DFT results

At the ωB97M-V/SMD//B3LYP-D4 level, the wet-etch step in which aqueous NH₂O⁻ breaks the Si-O bond of the SiO₂ cluster model Si(OH)₂F-OSi(OH)₃ (with 3 extra explicit water molecules and 1 M etchant, via an associative route) (remark: this method missed its lab check) shows a contribution of the gas-phase electronic energy to Δ‡G at T = 25 °C of 77.1 kJ mol⁻¹, a continuum solvation contribution to ΔG‡ at 25 °C of -13.3 kJ mol⁻¹, a zero-point component ΔE_ZPE of the Gibbs activation energy at 25 °C of -5.8 kJ mol⁻¹, a thermal correction to ΔH‡ at 25 °C (ZPE not included) of 1.4 kJ mol⁻¹ and a −TΔS contribution to ΔG‡ at 25 °C of -4.1 kJ mol⁻¹. At the DFT-LDA level, antipolar orthorhombic Pbca ZrO₂ with a scandium cation fraction of 18.8% and a compensating oxygen-vacancy concentration of 4.69% of O sites (fully relaxed Zr₂₆Sc₆O₆₁ supercell, one special quasi-random structure) (remark: not checked against measurements) shows a pseudocubic short-axis length of 5.014 Å, a second-longest pseudocubic lattice parameter of 5.044 Å and a longest pseudocubic lattice constant of 5.119 Å. According to ωB97M-V//ωB97X-D3(BJ), the gas-phase ion-pair formation e⁻ + CH2FBr → CH2F⁺ + Br⁻ + e⁻ (remark: not checked against measurements) has an Eth (thermochemical, 0 K) of 8.60 eV. According to harmonic transition-state theory on RPBE//rev-vdW-DF2, scission of surface-bound CCC(C)O into surface-bound CCO and C2 on Ru(101̄1) has a log10(k1/s⁻¹), forward step, T = 200 °C of 6.3, a log10(k1/s⁻¹), forward step, T = 300 °C of 7.5, a log10(k1/s⁻¹), forward step, T = 400 °C of 8.3 and a 300 °C reverse rate constant per site at unit coverages, log10(k/s⁻¹) of 2.7. At the ωB97X-D3(BJ) level, gaseous MoCpCl(CO)3 (name: tricarbonylchloro(cyclopentadienyl)molybdenum) shows a Hirshfeld charge of the molybdenum atom of 0.35 e, a Hirshfeld partial charge on the cyclopentadienyl (Cp) ligand of 0.06 e, a Hirshfeld charge of the chlorine atom of -0.32 e, a lowest Hirshfeld charge on any carbonyl ligand of -0.05 e and a highest Hirshfeld charge on any carbonyl ligand of -0.02 e. At the r²SCAN level, an O atom (bonded to 2 In and 1 Zn; 2.97 Å from the defect) at an O vacancy (charge 0; the missing O was bonded to 2 Ga and 1 Zn; nearest metals Ga at 1.4 Å, Zn at 1.4 Å, Ga at 2.1 Å, Zn at 3.5 Å and Zn at 3.6 Å) in a-InGaZnO₄ (cooling rate 3 K/ps) (remark: such values missed their lab check; a learned potential made the glass) shows a NQCC C_Q for ¹⁷O of 6.05 MHz and an EFG asymmetry parameter η of 0.34. At the GGA-PBEsol level, the band of the Hf-O stretch of OH bonded to Hf (mixed with the bend of OH bonded to Hf; the 2nd highest in wavenumber of 3 such; one mode per cell) at the reacting site before the step Hf-O-H* + ZrCl4 → Hf-O-ZrCl3* + HCl (earlier: HfCl4 binds at O-H and loses Cl as HCl, then H2O replaces the grafted group's Cl with OH, releasing HCl (three times)) on hydroxylated (101) face of α-cristobalite SiO₂ with 4.9 OH nm⁻² present as single silanols (simulation cell of 1.6 nm²) (remark: such values missed their lab check in r2SCAN+rVV10; less sure, as it couples to atoms that were held) shows a ν̃_harm of 618 cm^-1. According to HISS, the nitrogen-on-oxygen substitutional defect in amorphous indium-gallium-zinc oxide (In:Ga:Zn molar ratio of 3:1:2) (O site whose first shell was In at 2.08, 2.16, 2.20 and 2.28 Å, electron chemical potential at the CBM, atomic chemical potentials set by ½N₂ and ½O₂) (remark: a learned potential made the glass; not checked against measurements, and a related check on crystals missed; a single hole may be bound too weakly; one site in one model) has an E^f (q = 0) of 5.08 eV. According to r²SCAN, an O atom (bonded to 1 In, 1 Ga and 2 Zn; 2.96 Å from the defect) at an O vacancy holding one H (charge +1; as H on metal; the missing O was bonded to 1 Ga and 3 Zn; nearest metals Ga at 1.7 Å, Zn at 2.1 Å, Zn at 2.1 Å, Zn at 2.3 Å and Ga at 3.0 Å) in amorphous In-Ga-Zn oxide (In:Ga:Zn = 1:3:2) (remark: not checked against measurements; a learned potential made the glass; without the cell's charged background, about 0.2 eV higher per unit of positive charge; with the core hole its sign may differ) has an initial-state O 1s core-level binding energy shift relative to the O average in the defect-free film of -0.04 eV and an O 1s binding energy shift in the initial-state approximation, relative to the same atom without the defect of 0.14 eV. According to B2GP-PLYP-D3(BJ)//ωB97X-D3(BJ), gas-phase negative ion formation via e⁻ + WO(NH₂)₂ → W(NH₂)₂⁻ + O (remark: not checked against measurements) has an Eth (thermochemical, 0 K) of 7.57 eV. At the r2SCAN+rVV10 level, wurtzite AlN with Gd on 16.7% of the cation sites (stress-free, one quasi-random Al40Gd8N48 cell) (remark: not checked against measurements) shows an a-axis length of 3.227 Å and a unit-cell dimension along the c axis of 5.106 Å. At the transition-state theory on r2SCAN+rVV10 level, tricarbonyl(trimethylenemethane)ruthenium adsorbed on a full inhibitor layer of trichloro(propyl)silane (bound by Si(nPr)Cl3 → SiC3H7Cl2* + Cl*; 1.7 per nm²), less one molecule per cell, on clean TiN(100) (1.78 nm² slab cell, gas phase at 10 Pa) (remark: not checked against measurements; its electronic state is in doubt; with estimated vibrations) shows a lg θeq for molecular adsorption at 250 °C, with no reactions considered of -2.7.